{"formula": "Si(100)-(2×1), with one Cl on each dimer atom", "case": "full inhibitor layer of butanethiol (bound by BuSH + Cl* → C4H9S* + HCl), 1.18 nm² cell, 6.8 molecules per nm²", "xc": "optB88-vdW//r²SCAN+rVV10", "remark": "r2SCAN+rVV10 missed its lab check on layers' densities and losses; the full layer is unfavourable at 200 °C and 100 Pa; this layer may not form", "reaction energy per molecule, averaged over the layer [eV]": 0.04, "ΔE for re-adding the most weakly bound molecule to the layer [eV]": -0.04}
{"formula": "Hf(NMe2)4 adsorbed on bare monoclinic HfO2(001)", "case": "coverage 0.95 per nm², intact", "xc": "rev-vdW-DF2//r²SCAN+rVV10", "remark": "not checked against measurements; partly dissociated, with a bond stretched by over 18%; the clean slab may have lower forms", "ΔE_ads (negative means binding) [eV]": -4.35}